Calculated properties

| Formula | Symmetry | Theory | Remark | Result |
|---|---|---|---|---|
| LaRhPoO₆ | #149 | PBEsol | doubtful | hole effective mass (harmonic mean over directions) 1.742 m_0 |
| Sc2AsTe | R3m | SevenNet-0 (machine-learned potential) | - | formation energy from the elements -1.30 eV/atom |